Within r²SCAN+rVV10, a loss peak (mostly the O-H stretch of hydrogen-bonded OH bonded to Si; the lower in wavenumber of 2 such) in the infrared difference spectrum (after less before, reacting groups only, field normal to the surface, 20 cm-1 line width) of the step Hf-O-H* + ZnEt2 → Hf-O-ZnEt* + C2H6 (earlier: HfCl4 binds at O-H and loses Cl as HCl, then H2O replaces the grafted group's Cl with OH, releasing HCl (three times)) on (101)-oriented alpha-cristobalite SiO2 with 4.9 Q3 Si-OH surface sites per nm² (1.6 nm² cell) (remark: such values missed their lab check in r2SCAN+rVV10; the product may have lower forms) is found to have a harmonic vibrational frequency of 3331 cm^-1.